Within r²SCAN, an O atom (bonded to 1 In, 1 Ga and 1 Zn; 3.49 Å from the defect) at an O vacancy holding one H (charge -1; as H on metal; the missing O was bonded to 1 Ga and 2 Zn; nearest metals Ga at 1.8 Å, Zn at 2.0 Å, Zn at 2.7 Å, Ga at 3.0 Å and Ga at 3.3 Å) in amorphous InGaZnO4 (cooled at 3 K/ps) (remark: such values missed their lab check; a learned potential made the glass; metals trap two of the electrons, and in HSE06 such forms are almost never as stable as charge +1; includes a lasting rearrangement of the glass) is found to have a C_Q (e²qQ/h) of ¹⁷O of 4.34 MHz and an electric field gradient asymmetry parameter of 0.75.